First-principles data

1. ZrPdAl2 [Cmcm]: r2SCAN plasma energy 3.89 eV, square root of the mean-square Fermi velocity 5.27 ×10⁵ m/s, ρλ 18.5 ×10⁻¹⁶ Ω m², smallest intraband plasma frequency 3.55 eV, maximum Drude plasma frequency 4.27 eV, resistivity scaling figure of merit ρλ for the best axis 15.5 ×10⁻¹⁶ Ω m²
2. tetragonal Sr5MgAg2 [I4/mcm, tetragonal]: r2SCAN real part of the dielectric function at 633 nm -10, imaginary dielectric function ε_2(633 nm) 6.8
3. orthorhombic Ba3Au4Sb4 [Immm, orthorhombic]: r2SCAN+rVV10 Sb 5p electron count per atom (filled states) 4.0, normalized first moment of the occupied Sb 5p projected density of states about E_F -2.83 eV
4. monoclinic Mg2ScHf3N6 [C2/m, monoclinic]: r2SCAN bare Drude plasma energy 4.05 eV, lowest bare plasma energy over all polarisations 3.66 eV, lowest volume plasmon energy E_p 1.56 eV, interband absorption edge 3.03 eV, width of the transparency window above the plasmon 1.47 eV, opaque-surface solar absorptance α_sol 61 %
5. orthorhombic YOsH5 [Cmcm, orthorhombic]: r2SCAN computed energy gap 1.8 eV
6. rhombohedral LaNiGa2 [R-3m, rhombohedral]: r2SCAN interband contribution to ε_2 at 3 eV 8.3, interband contribution to ε_2 at 5 eV 11
7. Y8Ni2S [C2/m]: r2SCAN resistivity–mean free path product along the worst axis 76.2 ×10⁻¹⁶ Ω m²
8. LaCu2Sn2 [C2/m]: r2SCAN density of states at the Fermi level with spin-orbit coupling 0.28 per eV per atom
9. monoclinic Ba6PS2At3 [C2/m, monoclinic]: r2SCAN+rVV10 Ba 5p electron count per atom (filled states) 5.9, normalized first moment of the occupied Ba 5p projected density of states about E_F -14.77 eV, P 3p electron count per atom (filled states) 5.0, normalized first moment of the occupied P 3p projected density of states about E_F -2.32 eV, S 3p electron count per atom (filled states) 5.4, normalized first moment of the occupied S 3p projected density of states about E_F -4.01 eV
10. orthorhombic NaTlBr4 [Cmcm, orthorhombic]: r2SCAN+rVV10 DOS effective mass m_d* of the conduction band 0.57 mₑ, electron effective density of states (Nc) at 300 K 1.1e+19 per cm³, energy difference between the first and second conduction bands 0.18 eV, hole effective mass 1.7 mₑ, density of states effective mass of holes 3.3 mₑ, hole effective density of states (Nv) at 300 K 1.5e+20 per cm³
11. tetragonal Ca2Ni3CuGa4 [P-4m2, tetragonal]: r2SCAN shortest Ni–Ga bond length 2.35 Å, shortest Cu–Ga bond length 2.41 Å, shortest Ca–Ni bond length 3.12 Å
12. monoclinic MgVBr4 [P2/m, monoclinic]: r2SCAN+U+rVV10 AFM–PM transition temperature T_N 12 K, mean-field transition temperature T_MF 33 K, Curie–Weiss temperature -38 K, magnon bandwidth 5.7 meV, highest magnon speed 3.2 km/s, slowest spin-wave velocity v_sw 0.83 km/s
13. tetragonal Ti8IrPd3 [P4/mmm, tetragonal]: r2SCAN bare Drude plasma energy 3.95 eV, lowest bare plasma energy over all polarisations 2.62 eV, lowest volume plasmon energy E_p 11.22 eV, −ε_1/ε_2 at 633 nm 0.05, opaque-surface solar absorptance α_sol 40 %, luminous transmittance of a 10 nm thick film 17 %
14. hexagonal Zr4InSnC2 [P-6m2, hexagonal]: r2SCAN spectral reflectance R(λ) at 450 nm 46 %, spectral reflectance R(λ) at 550 nm 49 %, spectral reflectance R(λ) at 633 nm 50 %, spectral reflectance R(λ) at 650 nm 50 %
15. monoclinic Mn3O(PO4)3 [P21/m, monoclinic]: HSE06 maximum absolute local magnetic moment on Mn (atomic-sphere integration) 3.25 Bohr magnetons
16. Fe12P5 [R32]: r2SCAN net spin moment 1.4 μ_B/atom
17. monoclinic V3Se2S2 [C2/m, monoclinic]: r2SCAN largest local spin moment inside an integration sphere 1.85 Bohr magnetons
18. monoclinic Pr2Cu2Cd [C2/m, monoclinic]: r2SCAN real part of the dielectric function at 633 nm -7.5, imaginary dielectric function ε_2(633 nm) 13
19. tetragonal Sc2Mg2Ag2AuZn [P-4m2, tetragonal]: r2SCAN computed energy gap 0.0 eV
20. CdPuO4 [Cmmm]: r2SCAN valence-band separation E_v1 − E_v2 within the VBM spin channel 0.60 eV
21. orthorhombic MgNi2Si [Pnma, orthorhombic]: r2SCAN spectral reflectance R(λ) at 450 nm 45 %, spectral reflectance R(λ) at 550 nm 51 %, spectral reflectance R(λ) at 633 nm 56 %, spectral reflectance R(λ) at 650 nm 57 %
22. TiTaAuC [R3m]: r2SCAN formation energy per atom -0.6 eV/atom
23. orthorhombic Nd3TaO7 [Cmcm, orthorhombic]: r2SCAN conduction-band effective mass 2.60 mₑ
24. tetragonal CaYSbO [P4/nmm, tetragonal]: r2SCAN bulk modulus B 73 GPa
25. trigonal Sr2IrGa6 [P-3m1, trigonal]: r2SCAN N_4d(E_F) of Sr in states/(eV·Sr atom) 0.22, N_5d(E_F) of Ir in states/(eV·Ir atom) 0.42, N_4s(E_F) of Ga in states/(eV·Ga atom) 0.049, N_4p(E_F) of Ga in states/(eV·Ga atom) 0.27
26. tetragonal Fe3Co [P4/nmm, tetragonal]: r2SCAN colour parameter L* 77, CIELAB red-green coordinate a* 2, b* 1, C*_ab 2
27. tetragonal Na4IrO5 [I4, tetragonal]: r2SCAN conduction-band effective mass 0.86 mₑ
28. cubic CsAg3VS4 [P-43m, cubic]: r2SCAN+rVV10 shortest V–S bond length 2.23 Å, shortest Ag–S bond length 2.59 Å, shortest Cs–S bond length 3.19 Å
29. orthorhombic BSF [Amm2, orthorhombic]: HSE06 computed energy gap 3.6 eV
30. monoclinic LiPaBr5 [C2/c, monoclinic]: r2SCAN+rVV10 DOS effective mass m_d* of the conduction band 18 mₑ, electron effective density of states (Nc) at 300 K 1.9e+21 per cm³, E(next same-spin CB) − E(lowest CB) 0.11 eV, density of states effective mass of holes 29 mₑ, hole effective density of states (Nv) at 300 K 3.9e+21 per cm³, valence-band separation E_v1 − E_v2 within the VBM spin channel 2.10 eV
31. Li2TlBi3S6 [C2/m]: r2SCAN shifted to the HSE06 gap n(589 nm) at 22° from the a axis 3.51, real part of the refractive index for E ∥ b at 589 nm 3.84, refractive index (589 nm, 34° from c) 4.00
32. orthorhombic CaIn [Cmmm, orthorhombic]: r2SCAN In–In nearest-neighbor distance 3.13 Å, shortest Ca–In bond length 3.33 Å